At the r2SCAN on r2SCAN+rVV10 geometries level, a surface Ir atom (bonded to 9 Ir, and to N of the adsorbate; 1.0 Å below the adsorbate-free surface's top heavy atom; one of 2 alike) beside intact adsorbed Ti(NMe2)4 on O-covered Ir(111) (0.25 ML, fcc sites, 2×2) (coverage 0.98 per nm²) (remark: partly dissociated, with a bond stretched by over 18%) shows a Bader charge of Ir (ground state) of 0.16 e and a Bader charge of Ir (with the core hole, counting its charge) of -0.01 e.